Simulation summary

C₉H₁₂N₄O₃ (P1̄) was studied in r2SCAN+rVV10, where its effective mass of holes at 4° to the bc-plane normal equals 8.7 m_e.